First-principles data

Y₂SnTe (No. 166) / the bands' velocities (r2SCAN, with PBEsol's spin-orbit correction) / intraband plasma energy at the r2SCAN level: 2.00 eV
LaAu₂Al₃ (No. 12) / DFT (r2SCAN) / intraband plasma energy at the r2SCAN level: 3.66 eV / line resistivity at 8 nm linewidth and 300 K (square cross-section, r2SCAN): 25.0 μΩ cm / phonon-limited resistivity at 77 K from the Ziman formula (r2SCAN): 5.09 μΩ cm / Drude mean free time of electrons at 300 K from the r2SCAN functional: 12.5 fs / temperature coefficient of the phonon-limited resistivity at 300 K in r2SCAN: 0.361 % per K / maximum-to-minimum directional resistivity ratio from the r²SCAN functional: 3.77
Ho2MgGe2 (P4/mbm) / DFT (r2SCAN) / intraband plasma energy at the r2SCAN level: 2.76 eV / electron momentum relaxation time at 300 K (Drude model): 18.7 fs / phonon-limited temperature coefficient of resistivity α (300 K): 0.360 % per K / resistivity anisotropy ρ_max/ρ_min: 1.74 / lowest principal resistivity ρ_min at 300 K (phonon scattering only): 24.67 μΩ cm
Li4Mg (R-3m) / DFT (r2SCAN) / intraband plasma energy at the r2SCAN level: 6.28 eV / line resistivity at 8 nm linewidth and 300 K (square cross-section, r2SCAN): 20.3 μΩ cm / electron-phonon resistivity at 77 K in the Ziman approximation: 1.17 μΩ cm / Drude mean free time of electrons at 300 K from the r2SCAN functional: 13.4 fs / temperature coefficient of the phonon-limited resistivity at 300 K in r2SCAN: 0.380 % per K / maximum-to-minimum directional resistivity ratio from the r²SCAN functional: 1.06
Ti₃B₃N (No. 63) / DFT (r2SCAN) / intraband plasma energy at the r2SCAN level: 3.00 eV / line resistivity at 8 nm linewidth and 300 K (square cross-section, r2SCAN): 51.6 μΩ cm / phonon-limited resistivity at 77 K from the Ziman formula (r2SCAN): 2.55 μΩ cm / Drude mean free time of electrons at 300 K from the r2SCAN functional: 14.6 fs / phonon-limited temperature coefficient of resistivity α (300 K): 0.455 % per K / maximum-to-minimum directional resistivity ratio from the r²SCAN functional: 1.46
Pm3CO2 (C2/c) / DFT (r2SCAN) / intraband plasma energy at the r2SCAN level: 4.44 eV / line resistivity at 8 nm linewidth and 300 K (square cross-section, r2SCAN): 46.6 μΩ cm / phonon-limited resistivity at 77 K from the Ziman formula (r2SCAN): 2.00 μΩ cm / Drude mean free time of electrons at 300 K from the r2SCAN functional: 10.9 fs / temperature coefficient of the phonon-limited resistivity at 300 K in r2SCAN: 0.429 % per K / maximum-to-minimum directional resistivity ratio from the r²SCAN functional: 1.12
Hf₃Cu₄Ga₄ (No. 71) / DFT (r2SCAN) / intraband plasma energy at the r2SCAN level: 3.54 eV / line resistivity at 8 nm linewidth and 300 K (square cross-section, r2SCAN): 38.2 μΩ cm / phonon-limited resistivity at 77 K from the Ziman formula (r2SCAN): 5.26 μΩ cm / Drude mean free time of electrons at 300 K from the r2SCAN functional: 14.3 fs / temperature coefficient of the phonon-limited resistivity at 300 K in r2SCAN: 0.351 % per K / maximum-to-minimum directional resistivity ratio from the r²SCAN functional: 1.70
Th2Pd (I4/mcm) / the bands' velocities (r2SCAN, with PBEsol's spin-orbit correction) / intraband plasma energy at the r2SCAN level: 3.36 eV
Nb₃Se₂ (No. 139) / DFT (r2SCAN) / intraband plasma energy at the r2SCAN level: 4.10 eV / line resistivity at 8 nm linewidth and 300 K (square cross-section, r2SCAN): 31.8 μΩ cm / phonon-limited resistivity at 77 K from the Ziman formula (r2SCAN): 4.11 μΩ cm / Drude mean free time of electrons at 300 K from the r2SCAN functional: 10.5 fs / temperature coefficient of the phonon-limited resistivity at 300 K in r2SCAN: 0.364 % per K / maximum-to-minimum directional resistivity ratio from the r²SCAN functional: 21.61
RhSn (P213) / the bands' velocities (r2SCAN, with PBEsol's spin-orbit correction) / intraband plasma energy at the r2SCAN level: 1.81 eV
BaPt3Si (P4mm) / the bands' velocities (r2SCAN, with PBEsol's spin-orbit correction) / intraband plasma energy at the r2SCAN level: 3.15 eV
Li₃PdH₂ (No. 164) / DFT (r2SCAN) / intraband plasma energy at the r2SCAN level: 4.22 eV / line resistivity at 8 nm linewidth and 300 K (square cross-section, r2SCAN): 13.7 μΩ cm / phonon-limited resistivity at 77 K from the Ziman formula (r2SCAN): 0.94 μΩ cm / Drude mean free time of electrons at 300 K from the r2SCAN functional: 42.5 fs / phonon-limited temperature coefficient of resistivity α (300 K): 0.395 % per K / maximum-to-minimum directional resistivity ratio from the r²SCAN functional: 51.03
RhPdSn (Pnma) / DFT (r2SCAN) / intraband plasma energy at the r2SCAN level: 4.17 eV / line resistivity at 8 nm linewidth and 300 K (square cross-section, r2SCAN): 32.7 μΩ cm / phonon-limited resistivity at 77 K from the Ziman formula (r2SCAN): 5.49 μΩ cm / Drude mean free time of electrons at 300 K from the r2SCAN functional: 10.1 fs / temperature coefficient of the phonon-limited resistivity at 300 K in r2SCAN: 0.348 % per K / resistivity anisotropy ρ_max/ρ_min: 1.49
TlHfTe₂ (No. 164) / the bands' velocities (r2SCAN, with PBEsol's spin-orbit correction) / intraband plasma energy at the r2SCAN level: 3.55 eV
Ti₄AlBN₂ (No. 194) / DFT (r2SCAN) / intraband plasma energy at the r2SCAN level: 2.96 eV / line resistivity at 8 nm linewidth and 300 K (square cross-section, r2SCAN): 43.1 μΩ cm / phonon-limited resistivity at 77 K from the Ziman formula (r2SCAN): 1.56 μΩ cm / Drude mean free time of electrons at 300 K from the r2SCAN functional: 16.5 fs / temperature coefficient of the phonon-limited resistivity at 300 K in r2SCAN: 0.478 % per K / resistivity anisotropy ρ_max/ρ_min: 2.57
Pt3TlAs (P4mm) / the bands' velocities (r2SCAN, with PBEsol's spin-orbit correction) / intraband plasma energy at the r2SCAN level: 2.95 eV
Tm4HgS2 (Cmcm) / DFT (r2SCAN) / intraband plasma energy at the r2SCAN level: 2.85 eV / line resistivity at 8 nm linewidth and 300 K (square cross-section, r2SCAN): 51.2 μΩ cm / electron-phonon resistivity at 77 K in the Ziman approximation: 14.00 μΩ cm / Drude mean free time of electrons at 300 K from the r2SCAN functional: 8.7 fs / temperature coefficient of the phonon-limited resistivity at 300 K in r2SCAN: 0.350 % per K / maximum-to-minimum directional resistivity ratio from the r²SCAN functional: 3.74
Zr8O3N2 (C2/m) / DFT (r2SCAN) / intraband plasma energy at the r2SCAN level: 1.74 eV / line resistivity at 8 nm linewidth and 300 K (square cross-section, r2SCAN): 117.0 μΩ cm / phonon-limited resistivity at 77 K from the Ziman formula (r2SCAN): 13.20 μΩ cm / Drude mean free time of electrons at 300 K from the r2SCAN functional: 14.0 fs / phonon-limited temperature coefficient of resistivity α (300 K): 0.395 % per K / maximum-to-minimum directional resistivity ratio from the r²SCAN functional: 1.85
S-phase MgCuAl₂ / DFT (r2SCAN) / intraband plasma energy at the r2SCAN level: 6.54 eV / line resistivity at 8 nm linewidth and 300 K (square cross-section, r2SCAN): 15.0 μΩ cm / phonon-limited resistivity at 77 K from the Ziman formula (r2SCAN): 0.65 μΩ cm / Drude mean free time of electrons at 300 K from the r2SCAN functional: 18.2 fs / temperature coefficient of the phonon-limited resistivity at 300 K in r2SCAN: 0.395 % per K / resistivity anisotropy ρ_max/ρ_min: 1.69
Pt₆B (No. 15) / DFT (r2SCAN) / intraband plasma energy at the r2SCAN level: 5.81 eV / line resistivity at 8 nm linewidth and 300 K (square cross-section, r2SCAN): 22.2 μΩ cm / phonon-limited resistivity at 77 K from the Ziman formula (r2SCAN): 3.34 μΩ cm / electron momentum relaxation time at 300 K (Drude model): 9.4 fs / temperature coefficient of the phonon-limited resistivity at 300 K in r2SCAN: 0.347 % per K / maximum-to-minimum directional resistivity ratio from the r²SCAN functional: 1.24
Ti₄NbC₄ (No. 87) / DFT (r2SCAN) / intraband plasma energy at the r2SCAN level: 3.69 eV / line resistivity at 8 nm linewidth and 300 K (square cross-section, r2SCAN): 42.6 μΩ cm / phonon-limited resistivity at 77 K from the Ziman formula (r2SCAN): 2.73 μΩ cm / Drude mean free time of electrons at 300 K from the r2SCAN functional: 11.2 fs / phonon-limited temperature coefficient of resistivity α (300 K): 0.473 % per K / maximum-to-minimum directional resistivity ratio from the r²SCAN functional: 1.58
Sc₅O₇ (No. 12) / DFT (r2SCAN) / intraband plasma energy at the r2SCAN level: 2.48 eV / line resistivity at 8 nm linewidth and 300 K (square cross-section, r2SCAN): 42.7 μΩ cm / phonon-limited resistivity at 77 K from the Ziman formula (r2SCAN): 2.86 μΩ cm / Drude mean free time of electrons at 300 K from the r2SCAN functional: 14.2 fs / temperature coefficient of the phonon-limited resistivity at 300 K in r2SCAN: 0.480 % per K / resistivity anisotropy ρ_max/ρ_min: 6.27
Sm₂NiAs₂ (No. 194) / DFT (r2SCAN) / intraband plasma energy at the r2SCAN level: 2.08 eV / line resistivity at 8 nm linewidth and 300 K (square cross-section, r2SCAN): 90.5 μΩ cm / electron-phonon resistivity at 77 K in the Ziman approximation: 10.14 μΩ cm / Drude mean free time of electrons at 300 K from the r2SCAN functional: 19.2 fs / temperature coefficient of the phonon-limited resistivity at 300 K in r2SCAN: 0.356 % per K / maximum-to-minimum directional resistivity ratio from the r²SCAN functional: 2.13
La₂IrCu₃ (No. 166), spin-orbit: if heavy / the bands' velocities (r2SCAN, with PBEsol's spin-orbit correction) / intraband plasma energy at the r2SCAN level: 3.85 eV
Li3Ni7P4 (C2/m) / DFT (r2SCAN) / intraband plasma energy at the r2SCAN level: 2.72 eV / line resistivity at 8 nm linewidth and 300 K (square cross-section, r2SCAN): 47.1 μΩ cm / phonon-limited resistivity at 77 K from the Ziman formula (r2SCAN): 4.95 μΩ cm / Drude mean free time of electrons at 300 K from the r2SCAN functional: 16.1 fs / temperature coefficient of the phonon-limited resistivity at 300 K in r2SCAN: 0.389 % per K / resistivity anisotropy ρ_max/ρ_min: 2.05
Cu₃SbSe₄ (No. 121) / DFT (r2SCAN) / intraband plasma energy at the r2SCAN level: 1.79 eV / line resistivity at 8 nm linewidth and 300 K (square cross-section, r2SCAN): 122.5 μΩ cm / phonon-limited resistivity at 77 K from the Ziman formula (r2SCAN): 13.88 μΩ cm / Drude mean free time of electrons at 300 K from the r2SCAN functional: 20.8 fs / temperature coefficient of the phonon-limited resistivity at 300 K in r2SCAN: 0.350 % per K / maximum-to-minimum directional resistivity ratio from the r²SCAN functional: 1.46
Nd2NCl (P63/mmc) / DFT (r2SCAN) / intraband plasma energy at the r2SCAN level: 2.67 eV / line resistivity at 8 nm linewidth and 300 K (square cross-section, r2SCAN): 50.4 μΩ cm / phonon-limited resistivity at 77 K from the Ziman formula (r2SCAN): 4.49 μΩ cm / Drude mean free time of electrons at 300 K from the r2SCAN functional: 20.9 fs / temperature coefficient of the phonon-limited resistivity at 300 K in r2SCAN: 0.385 % per K / maximum-to-minimum directional resistivity ratio from the r²SCAN functional: 4.75
ε-Ag₃Sn (No. 59) / DFT (r2SCAN) / intraband plasma energy at the r2SCAN level: 6.59 eV / line resistivity at 8 nm linewidth and 300 K (square cross-section, r2SCAN): 20.3 μΩ cm / phonon-limited resistivity at 77 K from the Ziman formula (r2SCAN): 2.06 μΩ cm / Drude mean free time of electrons at 300 K from the r2SCAN functional: 11.7 fs / temperature coefficient of the phonon-limited resistivity at 300 K in r2SCAN: 0.343 % per K / maximum-to-minimum directional resistivity ratio from the r²SCAN functional: 1.42
Sm₂Pd₂In (No. 127) / DFT (r2SCAN) / intraband plasma energy at the r2SCAN level: 3.77 eV / line resistivity at 8 nm linewidth and 300 K (square cross-section, r2SCAN): 48.8 μΩ cm / phonon-limited resistivity at 77 K from the Ziman formula (r2SCAN): 8.42 μΩ cm / Drude mean free time of electrons at 300 K from the r2SCAN functional: 8.7 fs / temperature coefficient of the phonon-limited resistivity at 300 K in r2SCAN: 0.343 % per K / resistivity anisotropy ρ_max/ρ_min: 1.05
Sc3Ni2Si3 (Cmcm) / DFT (r2SCAN) / intraband plasma energy at the r2SCAN level: 2.62 eV / line resistivity at 8 nm linewidth and 300 K (square cross-section, r2SCAN): 55.2 μΩ cm / electron-phonon resistivity at 77 K in the Ziman approximation: 4.98 μΩ cm / Drude mean free time of electrons at 300 K from the r2SCAN functional: 17.1 fs / temperature coefficient of the phonon-limited resistivity at 300 K in r2SCAN: 0.382 % per K / maximum-to-minimum directional resistivity ratio from the r²SCAN functional: 1.95
AgSnSe₂ (No. 166) / the bands' velocities (r2SCAN, with PBEsol's spin-orbit correction) / intraband plasma energy at the r2SCAN level: 4.78 eV
MgHf₄N₅ (No. 87) / DFT (r2SCAN) / intraband plasma energy at the r2SCAN level: 6.23 eV / line resistivity at 8 nm linewidth and 300 K (square cross-section, r2SCAN): 17.3 μΩ cm / phonon-limited resistivity at 77 K from the Ziman formula (r2SCAN): 1.94 μΩ cm / Drude mean free time of electrons at 300 K from the r2SCAN functional: 7.5 fs / phonon-limited temperature coefficient of resistivity α (300 K): 0.429 % per K / maximum-to-minimum directional resistivity ratio from the r²SCAN functional: 1.92